Simulation summary

* 4H-SiC, Ta$_{i}$ center, 4H polytype, charge +2, spin 1/2, about Cs symmetry, nucleus: C with 3 Si at 1.84 to 1.93 Å and 1 Ta at 2.03 Å, 2.03 Å from the atom with the most spin: hybrid DFT (HSE06) carbon-13 contact hyperfine coupling -6.54 MHz, ¹³C anisotropic hyperfine parameter b (A∥ = a + 2b) 9.39 MHz, integrated spin magnetization in the atom's Voronoi volume 0.085 electrons, local p-channel spin population (PAW-sphere projection) 0.032 electrons
* C (space group Fd$\bar{3}$m, No. 227), Hf$_{C}$ center, charge -1, spin 1/2, about D2d symmetry, nucleus: C with 4 C at 1.54 to 1.55 Å, 4.37 Å from the atom with the most spin, mean of 8 alike: PBEsol on HSE06 geometries carbon-13 contact hyperfine coupling 8.13 MHz, ¹³C anisotropic hyperfine parameter b (A∥ = a + 2b) 0.46 MHz, integrated spin magnetization in the atom's Voronoi volume 0.005 electrons